Computed values

| compound | case | theory | remark | result |
|---|---|---|---|---|
| Ag impurity at the (202̄1) symmetric tilt boundary with [12̄10] tilt axis in hexagonal close-packed Ru | substitutional at the most open Ru site, one solute per 0.72 nm² | r²SCAN | this method missed its lab check | segregation energy from a substitutional site in bulk Ru (negative if bound) -1.02 eV |
| interfacial Mg in the Ru(0001)/bcc-Ta(110) coincidence-lattice supercell | Γ = 1/0.76 atoms/nm², 6:5 interface supercell, twisted by 19.5°, Ta lattice strained 0.2% and -1.8% | r²SCAN | not checked against measurements; an idealized interface, with no sites tried inside the Ta | segregation energy from a substitutional site in bulk Ru (negative if bound) (most stable site) -0.36 eV |